First-principles data

alpha-Al2O3 in R-3c, Hf on Al's site next to interstitial O, charge +2, spin 1/2, about C1 symmetry by DD-PBE0 on HSE06 geometries => total aluminum spin population -0.01 electrons, total hafnium spin population 0.00 electrons, total oxygen spin population 1.01 electrons
wurtzite aluminum nitride in P6$_3$mc, $\mathrm{C_{N}}$–$\mathrm{C_{N}}$, charge +1, spin 1/2, about Cs symmetry by PBEsol on HSE06 geometries (remark: this charge is never the stable one) => total aluminum spin population 0.23 electrons, total carbon spin population 0.60 electrons, total nitrogen spin population 0.17 electrons